{"compound": "SnGeSb2Te5", "space_group": "Cm", "method": "GGA-PBE", "mean atomic volume [A^3/atom]": 33.4}
{"compound": "MoW2Ta", "space_group": "Cmm2, No. 35", "method": "GGA-PBEsol", "frequency of the lowest Γ-point optical mode (negative values denote imaginary frequencies) [cm^-1]": 91.47}